crystal	symmetry	functional	remark	result	measured
CsTiI2Cl	No. 63	HSE06	-	theoretical minimum direct energy gap 2.73 eV; theoretical electronic band gap E_g with SOC included 2.65 eV	-
TlVAsI6	No. 149	HSE06	-	theoretical minimum direct energy gap 2.34 eV; theoretical electronic band gap E_g with SOC included 2.13 eV	-
BiN3S4Cl4	No. 2	HSE06	-	theoretical minimum direct energy gap 3.04 eV; theoretical electronic band gap E_g with SOC included 2.92 eV; theoretical lowest direct bandgap including spin-orbit interaction 3.00 eV	-
magnesium orthovanadate	No. 64	HSE06	-	theoretical minimum direct energy gap 4.98 eV; theoretical electronic band gap E_g with SOC included 4.96 eV	optical gap 3.85 eV (fundamental absorption boundary, optical absorption)
KAlTe2	No. 140	HSE06	-	theoretical minimum direct energy gap 2.54 eV; theoretical electronic band gap E_g with SOC included 2.26 eV; theoretical lowest direct bandgap including spin-orbit interaction 2.53 eV	-
EuV2O6(IO3)	No. 57	HSE06	-	theoretical minimum direct energy gap 2.71 eV	-
RbTa3O6(TeO3)2	No. 57	HSE06	-	theoretical minimum direct energy gap 4.48 eV; theoretical electronic band gap E_g with SOC included 4.30 eV; theoretical lowest direct bandgap including spin-orbit interaction 4.47 eV	-
ZnN2H4Te	No. 4	HSE06	-	theoretical minimum direct energy gap 3.37 eV; theoretical electronic band gap E_g with SOC included 3.28 eV; theoretical lowest direct bandgap including spin-orbit interaction 3.28 eV	-
CaPbLa2O6	R3	r2SCAN	-	theoretical minimum direct energy gap 3.21 eV; theoretical electronic band gap E_g with SOC included 2.85 eV	-
Tl3LaTm2Se6	No. 12	HSE06	4f levels left out	theoretical minimum direct energy gap 2.08 eV; theoretical electronic band gap E_g with SOC included 1.71 eV; theoretical lowest direct bandgap including spin-orbit interaction 1.94 eV	-
BeSb2	No. 15	r²SCAN+rVV10	-	theoretical minimum direct energy gap 0.39 eV; theoretical electronic band gap E_g with SOC included 0.11 eV	-
Sr2H2Po	No. 139	HSE06	-	theoretical minimum direct energy gap 2.29 eV; theoretical electronic band gap E_g with SOC included 1.43 eV; theoretical lowest direct bandgap including spin-orbit interaction 1.57 eV	-
KNa3H4	I4/mmm	HSE06	-	theoretical minimum direct energy gap 4.53 eV; theoretical electronic band gap E_g with SOC included 4.03 eV	-
CuCdPtO4	No. 74	r²SCAN+U	-	theoretical minimum direct energy gap 1.53 eV; theoretical electronic band gap E_g with SOC included 1.52 eV	-
La5As2O10Br	C2/m	r2SCAN	-	theoretical minimum direct energy gap 3.60 eV	-
ordered In1.5Al0.5O3	No. 148	GW (G₀W₀@r²SCAN)	-	theoretical minimum direct energy gap 3.97 eV; quasiparticle renormalization factor Z at the VBM 0.77; QP weight at the CBM 0.84; theoretical electronic band gap E_g with SOC included 3.82 eV; theoretical lowest direct bandgap including spin-orbit interaction 3.96 eV	-
K2ZrI6	No. 148	HSE06	-	theoretical minimum direct energy gap 2.73 eV; theoretical electronic band gap E_g with SOC included 2.41 eV; theoretical lowest direct bandgap including spin-orbit interaction 2.41 eV	-
K2Tl2P2S6	No. 12	HSE06	-	theoretical minimum direct energy gap 3.30 eV; theoretical electronic band gap E_g with SOC included 3.03 eV; theoretical lowest direct bandgap including spin-orbit interaction 3.13 eV	-
RbNi2S3	R-3m	r2SCAN	-	theoretical minimum direct energy gap 0.74 eV	-
Ag2CoCl4	No. 121	HSE06	-	theoretical minimum direct energy gap 3.73 eV	-
pseudowollastonite-type BaGeO3	C2/c	HSE06	-	theoretical minimum direct energy gap 5.47 eV; theoretical electronic band gap E_g with SOC included 5.41 eV	-
Ba3(BO3)As	No. 194	HSE06	-	theoretical minimum direct energy gap 2.48 eV; theoretical electronic band gap E_g with SOC included 2.29 eV	-
Pa2MgSb2N2	No. 12	HSE06	-	theoretical minimum direct energy gap 0.46 eV; theoretical electronic band gap E_g with SOC included 0.30 eV; theoretical lowest direct bandgap including spin-orbit interaction 0.32 eV	-
C18H17ClN2O2	No. 2	HSE06	-	theoretical minimum direct energy gap 2.60 eV; theoretical electronic band gap E_g with SOC included 2.57 eV	-
C11H9F3N2O3	P-1	HSE06	-	theoretical minimum direct energy gap 3.71 eV; theoretical electronic band gap E_g with SOC included 3.60 eV	-
LiMgPS4	No. 82	HSE06	-	theoretical minimum direct energy gap 4.08 eV; theoretical electronic band gap E_g with SOC included 3.86 eV	-
C4H4BrCsN2O3	No. 14	HSE06	-	theoretical minimum direct energy gap 4.41 eV; theoretical electronic band gap E_g with SOC included 4.31 eV	-
CsGeF5	No. 74	HSE06	-	theoretical minimum direct energy gap 7.93 eV; theoretical electronic band gap E_g with SOC included 7.90 eV	-
Rb3Pr2HoTe6	C2/m	HSE06	4f levels left out	theoretical minimum direct energy gap 2.49 eV	-
RbLuCoO3	No. 63	r²SCAN+U	-	theoretical minimum direct energy gap 2.49 eV	-
C16H15NO3S2	No. 2	HSE06	-	theoretical minimum direct energy gap 3.35 eV; theoretical electronic band gap E_g with SOC included 3.35 eV	-
C16H10Br12	No. 2	HSE06	-	theoretical minimum direct energy gap 3.34 eV; theoretical electronic band gap E_g with SOC included 3.33 eV	-